mTASK run on Ba3ZnTaNbO9 [P3m1] finished: computed energy band gap = 4.3 eV